Calculated properties

compound	system	functional	remark	result
Cl/Ge(111)	reaction H2(g) + Cl* → H* + HCl(g) (exchange with a surface group; the two bonds swap partners) at a surface Ge atom, slab model with a 1.25 nm² lateral cell	transition-state theory on RPBE//r2SCAN+rVV10	not checked against measurements	lg(r/s⁻¹) per free surface site, gas → TS, 1 Torr, 300 °C -15.2; lg(r/s⁻¹) per free surface site, gas → TS, 1 Torr, 400 °C -12.3; lg(r/s⁻¹) per free surface site, gas → TS, 1 Torr, 500 °C -10.2
dimerized Si(100)-(2×1) with one terminal Si-Cl bond per dimer atom	etch step (*Si)2(*SiCl)Si• + CH3F(g) → (*Si)2(*SiCl)SiF + CH3(g) (the dangling bond taking F from CH3F), simulation box with 1.18 nm² in-plane area	transition-state theory on rev-vdW-DF2//r2SCAN+rVV10	r2SCAN+rVV10 missed its lab check on barriers; semilocal DFT tends to lower or remove radicals' barriers	common logarithm of the rate in s⁻¹ per empty site for crossing the barrier from the gas at 1 Torr and 25 °C -0.2; common logarithm of the rate in s⁻¹ per empty site for crossing the barrier from the gas at 1 Torr and 250 °C 1.4; common logarithm of the rate in s⁻¹ per empty site for crossing the barrier from the gas at 1 Torr and 600 °C 2.5; log10 of the elementary-step rate constant in s⁻¹ from the adsorbed state at T = 25 °C 5.8; log10 of the elementary-step rate constant in s⁻¹ from the adsorbed state at T = 250 °C 8.5
clean (111) surface of aluminum	etch step HBr(g) → Br (on 1 Al) + H (on 3 Al) (HBr breaking its H-Br bond), periodic surface cell, 1.10 nm² in area	transition-state theory on r2SCAN+rVV10	not checked against measurements	log10 of the pseudo-first-order rate constant in s⁻¹ per free site, from the gas at 1 Torr and 600 °C 4.5
(0001) surface of β-Si<sub>3</sub>N<sub>4</sub> covered by 6.0 NH<sub>2</sub> and 6.0 NH per nm²	reaction N-H* + SiI4 → N-SiI3* + HI (first ligand exchange), slab model with a 1.50 nm² lateral cell	transition-state theory on HSE06-D3(BJ)//r2SCAN+rVV10 with a ωB97M-V cluster correction	r2SCAN+rVV10 missed its lab check on barriers; a lower path may exist	lg(r/s⁻¹) per free surface site, gas → TS, 1 Torr, 100 °C -5.7; lg(r/s⁻¹) per free surface site, gas → TS, 1 Torr, 200 °C -4.7; lg(r/s⁻¹) per free surface site, gas → TS, 1 Torr, 300 °C -4.0; lg(r/s⁻¹) per free surface site, gas → TS, 1 Torr, 400 °C -3.5; log10 k<sub>ads</sub>→TS (k in s⁻¹) at 100 °C -1.2; log10 k<sub>ads</sub>→TS (k in s⁻¹) at 200 °C 1.5
otherwise adsorbate-free GaAs(110) surface	reaction H2(g) + CH3* → H* + CH4(g) (exchange with a surface group; the molecule's H atom bonds to the surface group's C atom, and the rest of the molecule stays on the surface) at a surface Ga atom, next to an H-covered As atom, in-plane cell area 1.35 nm²	transition-state theory on RPBE//r2SCAN+rVV10	not checked against measurements	lg(r/s⁻¹) per free surface site, gas → TS, 1 Torr, 400 °C -8.3; lg(r/s⁻¹) per free surface site, gas → TS, 1 Torr, 550 °C -6.2; lg(r/s⁻¹) per free surface site, gas → TS, 1 Torr, 700 °C -4.7
low-cristobalite SiO<sub>2</sub>(101) with 4.9 single silanol groups per square nanometre	reaction O-Hf(NEtMe)3* + H2Se → O-Hf(NEtMe)2(SeH)* + HNEtMe (co-reactant's ligand exchange; following O-H* + Hf(NEtMe)4 → O-Hf(NEtMe)3* + HNEtMe; the grafted Hf is bonded to one O and one OH of the surface), slab model with a 1.63 nm² lateral cell	transition-state theory on RPBE//r2SCAN+rVV10	r2SCAN+rVV10 missed its lab check on barriers; a lower path may exist	lg(r/s⁻¹) per free surface site, gas → TS, 1 Torr, 100 °C -7.5; lg(r/s⁻¹) per free surface site, gas → TS, 1 Torr, 200 °C -5.5; lg(r/s⁻¹) per free surface site, gas → TS, 1 Torr, 300 °C -4.2; lg(r/s⁻¹) per free surface site, gas → TS, 1 Torr, 400 °C -3.2
bare anatase TiO2(101)	etch step Br2(g) → Br (on 1 O) + Br (on 1 Ti) (Br2 breaking its Br-Br bond), 1.16 nm² cell	transition-state theory on HSE06-D3(BJ)//r2SCAN+rVV10	not checked against measurements; a lower path may exist	common logarithm of the rate in s⁻¹ per empty site for crossing the barrier from the gas at 1 Torr and 25 °C -8.1; common logarithm of the rate in s⁻¹ per empty site for crossing the barrier from the gas at 1 Torr and 250 °C -3.7; common logarithm of the rate in s⁻¹ per empty site for crossing the barrier from the gas at 1 Torr and 600 °C -1.2; log10 of the elementary-step rate constant in s⁻¹ from the adsorbed state at T = 25 °C -7.5; log10 of the elementary-step rate constant in s⁻¹ from the adsorbed state at T = 250 °C 1.0; log10 of the elementary-step rate constant in s⁻¹ from the adsorbed state at T = 600 °C 5.6
adsorbate-free Si(001)-(2×1)	reaction GeH4(g) → GeH3* + H* (dissociative adsorption; GeH3 goes to the Ge atom and H to the Si atom) at neighbouring atoms of two dimers in one row (bare Si and bare Ge), slab model with a 2.36 nm² lateral cell	transition-state theory on RPBE//r2SCAN+rVV10	r2SCAN+rVV10 missed its lab check on barriers; a state with two lone dangling bonds may have a lower, spin-polarized form	lg(r/s⁻¹) per free surface site, gas → TS, 1 Torr, 400 °C -1.3; lg(r/s⁻¹) per free surface site, gas → TS, 1 Torr, 600 °C -0.3; lg(r/s⁻¹) per free surface site, gas → TS, 1 Torr, 800 °C 0.4; lg(r/s⁻¹) per free surface site, gas → TS, 1 Torr, 1000 °C 0.9
bare wurtzite ZnO(10-10)	etch step CH2F2(g) → CH2F (on 1 O and 1 Zn) + F (on 1 Zn) (CH2F2 breaking its C-F bond), 1.34 nm² cell	transition-state theory on RPBE//r2SCAN+rVV10	not checked against measurements	common logarithm of the rate in s⁻¹ per empty site for crossing the barrier from the gas at 1 Torr and 25 °C -22.1; common logarithm of the rate in s⁻¹ per empty site for crossing the barrier from the gas at 1 Torr and 250 °C -11.8; common logarithm of the rate in s⁻¹ per empty site for crossing the barrier from the gas at 1 Torr and 600 °C -6.1
(111)-oriented CaF<sub>2</sub> surface	ligand transfer F* + SiCl4 → Cl* + SiFCl3, which hands Cl to a top Ca atom (originally bonded to 7 F), periodic surface cell, 1.52 nm² in area	transition-state theory on HSE06-D3(BJ)//r2SCAN+rVV10	r2SCAN+rVV10 missed its lab check on barriers	log10 of the pseudo-first-order rate constant in s⁻¹ per free site, from the gas at 1 Torr and 150 °C 3.5; log10 of the pseudo-first-order rate constant in s⁻¹ per free site, from the gas at 1 Torr and 250 °C 3.1; log10 of the pseudo-first-order rate constant in s⁻¹ per free site, from the gas at 1 Torr and 350 °C 2.8; log10 k<sub>ads</sub>→TS (s⁻¹) at 150 °C, adsorbed state as reactant 8.0; log10 k<sub>ads</sub>→TS (s⁻¹) at 250 °C, adsorbed state as reactant 8.9; log10 k<sub>ads</sub>→TS (s⁻¹) at 350 °C, adsorbed state as reactant 9.5
uncovered amorphous HfO<sub>2</sub> surface	etch step *HfBr + HBr(g) → *HfBr-Br + H (on 1 O) (HBr splitting its H-Br bond; once the site has reacted with 1 HBr), periodic surface cell, 1.19 nm² in area	transition-state theory on rev-vdW-DF2//r2SCAN+rVV10	not checked against measurements; a barrierless path may exist; a lower path may exist; one patch of a glass that a learned potential made	log10 of the pseudo-first-order rate constant in s⁻¹ per free site, from the gas at 1 Torr and 25 °C -1.9; log10 of the pseudo-first-order rate constant in s⁻¹ per free site, from the gas at 1 Torr and 250 °C -0.5; log10 of the pseudo-first-order rate constant in s⁻¹ per free site, from the gas at 1 Torr and 600 °C 0.4; log10 k<sub>ads</sub>→TS (s⁻¹) at 25 °C, adsorbed state as reactant -1.4; log10 k<sub>ads</sub>→TS (s⁻¹) at 250 °C, adsorbed state as reactant 4.2; log10 k<sub>ads</sub>→TS (s⁻¹) at 600 °C, adsorbed state as reactant 7.1
hydroxylated (0001) surface of α-Al<sub>2</sub>O<sub>3</sub> with a bridging OH density of 15.3 nm⁻²	reaction O-H* + B2H6 → O-B2H5* + H2 (first ligand exchange), slab model with a 1.37 nm² lateral cell	transition-state theory on ωB97M-V//r2SCAN+rVV10	r2SCAN+rVV10 missed its lab check on barriers; a lower path may exist; other bonds change too	lg(r/s⁻¹) per free surface site, gas → TS, 1 Torr, 100 °C -18.8; lg(r/s⁻¹) per free surface site, gas → TS, 1 Torr, 200 °C -14.4; lg(r/s⁻¹) per free surface site, gas → TS, 1 Torr, 300 °C -11.6; lg(r/s⁻¹) per free surface site, gas → TS, 1 Torr, 400 °C -9.5
H-covered 4H-SiC(000-1) with bilayer steps, apart from the reacting sites	reaction N2(g) → N2* (addition to dangling bonds; one N atom bonds to each site) at an atom of a step's edge and the lower terrace's nearest (bare Si and bare C), slab model with a 2.62 nm² lateral cell	transition-state theory on RPBE//r2SCAN+rVV10	r2SCAN+rVV10 missed its lab check on barriers; a barrierless path may exist	lg(r/s⁻¹) per free surface site, gas → TS, 1 Torr, 1100 °C 3.3; lg(r/s⁻¹) per free surface site, gas → TS, 1 Torr, 1350 °C 3.5; lg(r/s⁻¹) per free surface site, gas → TS, 1 Torr, 1600 °C 3.7
bare NiO(100)	etch step *Ni + *OH + HBr(g) → *Ni-Br + H2O(g) (HBr turning OH into H2O; once the site has reacted with 1 HBr), 1.38 nm² cell	transition-state theory on RPBE//r2SCAN+rVV10	not checked against measurements; a barrierless path may exist; no Hubbard U	log10 of the pseudo-first-order rate constant in s⁻¹ per free site, from the gas at 1 Torr and 25 °C -4.1; log10 of the pseudo-first-order rate constant in s⁻¹ per free site, from the gas at 1 Torr and 250 °C -1.1; log10 of the pseudo-first-order rate constant in s⁻¹ per free site, from the gas at 1 Torr and 600 °C 0.6
a-HfF<sub>4</sub>	ligand transfer F* + AlCl(CH3)2 → Cl* + AlF(CH3)2, which hands Cl to a top Hf atom (originally bonded to 6 F), periodic surface cell, 1.39 nm² in area	transition-state theory on RPBE//r2SCAN+rVV10	r2SCAN+rVV10 missed its lab check on barriers; a barrierless path may exist; a lower path may exist; much of the barrier may be the way back from a partly reacted state; one site of one small amorphous model; the products lie above the transition state	log10 of the pseudo-first-order rate constant in s⁻¹ per free site, from the gas at 1 Torr and 350 °C -2.5
a-AlF<sub>3</sub>	ligand transfer F* + SiHCl(CH3)2 → Cl* + SiHF(CH3)2, which hands Cl to a top Al atom (originally bonded to 5 F), periodic surface cell, 1.39 nm² in area	transition-state theory on r2SCAN+rVV10	this method missed its lab check on barriers; a higher saddle may lie on the way; one site of one small amorphous model; the barrier may be largely the molecule's release from another site	log10 of the pseudo-first-order rate constant in s⁻¹ per free site, from the gas at 1 Torr and 250 °C -2.3; log10 of the pseudo-first-order rate constant in s⁻¹ per free site, from the gas at 1 Torr and 350 °C -1.9; log10 k<sub>ads</sub>→TS (s⁻¹) at 150 °C, adsorbed state as reactant -3.6; log10 k<sub>ads</sub>→TS (s⁻¹) at 250 °C, adsorbed state as reactant -0.6; log10 k<sub>ads</sub>→TS (s⁻¹) at 350 °C, adsorbed state as reactant 1.5